GGA-PBEsol gives Al4P3Sb [R3m] (-1.2% uniaxial strain along [0001]) a density of electronic states g(E) within roughly 0.2 eV on either side of the Fermi level of 0.046 states/eV per atom, a strain energy of 1.314 meV/atom and a uniaxial stress (tension positive) of -1.549 GPa.

vdW-DF3-opt2 predicts that YAlO2S [P4mm] has an effective mass of electrons of 0.47 m_0.

r2SCAN+rVV10 predicts that CuNi2Co3 [P4/mmm] (on the lattice of PtNi2Co3) has a density of electronic states g(E) within roughly 0.2 eV on either side of the Fermi level of 0.674 states/eV per atom, a spin polarization P close to the Fermi level of -59.77 % and a maximum site-projected spin moment of 2.026 μB.

DFT-LDA predicts that V₆PdSi [Pm-3] has a computed bandgap of 0.00 eV.

PET-OMAD-S (machine-learned potential) predicts that ZrAl₂Ge [I4/mmm] has a mean atomic volume of 17.1 Å³/atom.

DFT-LDA predicts that Ni₈Sn [I4/mmm] (+3% biaxial strain parallel to (001)) has a net magnetic moment μ of 0.17 μB/atom.

HSE gives ScAlN2 [C2/m] an average Al-site bond length (4 nearest neighbors) of 1.981 Å.

GGA-PBEsol gives Ti₃Cd₂ [R-3m] a mean atomic volume of 17.9 Å³/atom.

DFT-LDA gives TiNbWAl [P4mm] (under 2.5 GPa pressure) a density of electronic states g(E) within roughly 0.2 eV on either side of the Fermi level of 0.530 states/eV per atom and an average Fermi velocity of 2.941 10⁵ m/s.

BLYP+U predicts that AlVO₄ [F-43m] (-2% biaxial strain parallel to (001)) has a computed bandgap of 3.22 eV.

r²SCAN predicts that KBiSe2 [R3m] (at 6 GPa) (remark: without LO-TO splitting) has an ω_max(Γ) of 188 cm-1.

PET-OMat-S (machine-learned potential) gives GaSb [R-3m] a formation enthalpy of -0.07 eV atom⁻¹. Experiment gives GaSb (zincblende, F-43m) a formation enthalpy of -43.9 kJ/mol, or -0.227 eV/atom (300 K).